Simulation summary

SG4 predicts that Al2 Ga1 Rh1 Sc3 Sn2 (#38) (remark: doubtful: it includes the strain energy of another functional's geometry) has a formation energy of -0.74 eV/atom.

r2SCAN predicts that substitutional antimony on the selenium site (Sb_Se) in In2 Mg1 Se4 (#111) (1/16 substitution) has a net spin moment of the cell of 1 μB and a largest spin moment on one atom of 0.405 μB.

PBEsol gives Pb8 S1 Se6 Sn2 Te3 (#6) a mean distance from Te to its 6 nearest neighbours of 3.184 Å and a mean distance from S to its 6 nearest neighbours of 3.007 Å.

r2SCAN predicts that Mo1 Ru6 W1(101̄1) (#164) (slab thickness = 8.3 Å) has a density of states within about 0.2 eV of the Fermi level of 1.026 states/eV per atom.

LDA predicts that Ge2 Pd2 U1(100) (#139) (slab thickness = 8.2 Å) (remark: not the ground state) has a calculated band gap of 0.00 eV.

PBEsol predicts that substitutional gold on the copper site (Au_Cu) (site 3 of 4) in Co3 Cu4 (#160) (25% Au substitution) has a density of states within about 0.4 eV of the Fermi level of 0.775 states/eV per atom, a spin polarisation near the Fermi level of -56.68 %, a net spin moment of the cell of 4.814 μB and a largest spin moment on one atom of 1.680 μB.

HSE06 gives Br2 In1(001) (#52) (slab thickness = 15.5 Å) a mean distance to the nearest neighbour of 2.658 Å, a distance between the film's outermost nuclei of 14.84 Å and a shortest distance between two atoms of 2.512 Å.

PET-OMat-S (machine-learned potential) predicts that FeIn2S4 (I-42m) has a volume of 25.0 Å³/atom.

r2SCAN predicts that Al2 Ca3 Tl4 (#12) has a density of states within about 0.4 eV of the Fermi level of 0.365 states/eV per atom.

r2SCAN predicts that As3 Ga5 N1 P1(010) (#44) (slab thickness = 7.6 Å) has an ionization potential of 4.99 eV.

HSE06 gives Br3 Ni1 Rb1(101̄0) (#194) (slab thickness = 18.8 Å) (remark: not the ground state) an ionization potential of 6.20 eV.

r2SCAN gives a neutral V vacancy (site 3 of 5) in V14MoIr (P4/mmm) (32-atom cell) a density of states within about 0.4 eV of the Fermi level of 1.190 states/eV per atom.

PBEsol predicts that substitutional tin on the gallium site (Sn_Ga) (site 3 of 3) in Ca2 Ga4 Si1 Zn3 (#21) (1/12 substitution) has a density of states within about 0.4 eV of the Fermi level of 0.265 states/eV per atom.

r2SCAN gives a neutral Ni-on-Ti antisite (site 2 of 2) in Ti3Rh2NiGaAl2 (Amm2) (27-atom cell) a mean outward shift of the defect site's first shell of neighbours of -0.048 Å and a largest shift of a host atom of 0.192 Å.

r2SCAN gives Ag2 In1 S4 Tl1 (#82) a volume of 25.1 Å³/atom.

HSE06 predicts that substitutional manganese on the magnesium site (Mn_Mg) (next to 12 Cu and 4 Mg) in Cu8 Mg3 Sr1 (#156) (1/9 substitution) has a substitution energy of 0.32 eV.